When Al on Ga's site next to F on N's site in wurtzite GaN in P63mc (in its lowest form at each charge) is calculated with hybrid DFT (HSE06) (remark: not checked against measurements), the P_min (q = +2, EF at VBM), lowest principal value of the elastic dipole tensor Pij (P > 0 for expansion) is 3.2 eV, the intermediate principal value of the elastic dipole tensor (positive = expansive) for charge state +2, Fermi level at the VBM is 8.6 eV and the highest principal component of the elastic dipole tensor, P_max (charge state +2, Fermi level at the valence band maximum, positive for expansion of the host) is 9.0 eV. We ran DFT (r2SCAN) on interstitial Pd in monoclinic HfO2 in P21/c (in the lowest form on its migration path) (remark: not checked against measurements) and found that its minimum principal component of the elastic dipole tensor for q = 0 (positive = expansive) is 8.6 eV, its second-largest principal component of the elastic dipole tensor for charge state 0 (positive if the defect expands the lattice) is 12.7 eV and its largest principal value of the elastic dipole tensor in charge state 0 (positive for lattice expansion) is 17.3 eV.